Compound  Symmetry  System  Functional  Remark  Result
orthorhombic Ta2CaO6  Pmc21, orthorhombic  -  HSE06  -  calculated minimum direct band gap 4.57 eV
hexagonal CoMo3P4  P-6m2, hexagonal  -  r2SCAN+rVV10  -  net magnetization 0.00 Bohr magnetons per atom
monoclinic RuTi2O  C2/m, monoclinic  -  r²SCAN  -  density 7.02 g/cm3; formation energy ΔEcp relative to the most competing phases 86 meV per atom; energy of cohesion 6.36 eV atom⁻¹; total density of states (TDOS) at EF 0.28 per eV per atom
orthorhombic Co2LaAs3  Cmcm, orthorhombic  -  r2SCAN+rVV10  the magnetic order is undecided  net magnetization 0.29 Bohr magnetons per atom
triclinic Li2B3H11  P1, triclinic  -  r²SCAN  -  E_form -0.27 eV atom⁻¹
trigonal SnBi2O6  P312, trigonal  compare: mixture  RPBE against the same mixture relaxed again  -  RPBE formation energy with respect to the mixture of competing phases 46 meV per atom
CaNiIn2O5  Cmcm  -  r2SCAN+U  -  E_form -1.88 eV atom⁻¹
triclinic V2FeMnO6  P1, triclinic  -  r2SCAN+U  -  E_form -2.21 eV atom⁻¹
CsAlSe2  C2/c  -  SCAN  -  E_form -1.37 eV atom⁻¹
Mn3SnB  Pm-3m  (100) surface  r²SCAN  -  surface energy γ 1.28 J m-2
orthorhombic Ta3LiK2O9  Pbam, orthorhombic  -  r²SCAN  -  E_form -2.91 eV atom⁻¹
cubic PbBa3Po3Te  Pm-3m, cubic  -  r2SCAN+rVV10  -  E_form -1.51 eV atom⁻¹
monoclinic Nb2SnO7  P21/c, monoclinic  -  r2SCAN+rVV10  -  volume per atom 11.9 Å3/atom
orthorhombic VBaS3  Cmcm, orthorhombic  j: 1.0, double counting: following, bands: r2scan, kelvin: 600  r2SCAN+DMFT at 600 K with J = 1 eV, paramagnetic  -  paramagnetic DMFT band gap 0.0 eV; largest long-lived local moment along one axis in paramagnetic DMFT 1.16 Bohr magnetons; largest unscreened (instantaneous) local moment along one axis within DMFT 2.02 Bohr magnetons
trigonal Ga2GeSb  P3m1, trigonal  -  r2SCAN+rVV10  -  density 5.49 g/cm3; formation energy ΔEcp relative to the most competing phases 64 meV per atom; energy of cohesion 3.27 eV atom⁻¹; total density of states (TDOS) at EF 0.11 per eV per atom
monoclinic NbOsO4  P21/c, monoclinic  -  r²SCAN  -  density 8.62 g/cm3; formation energy ΔEcp relative to the most competing phases 53 meV per atom; energy of cohesion 6.34 eV atom⁻¹; total density of states (TDOS) at EF 0.22 per eV per atom